Simulation summary

- SnSb2Te4, sheet, biaxial in-plane strain ε = +1.6%: PET-OMat-S (machine-learned potential) (remark: without LO-TO splitting) ω_max(Γ) 151 cm-1
- monoclinic ordered Ge0.25Si0.75O2 [C2/m, No. 12], +2% biaxial strain parallel to (100): DFT (PBEsol) (remark: without LO-TO splitting) ω_max(Γ) 873 cm-1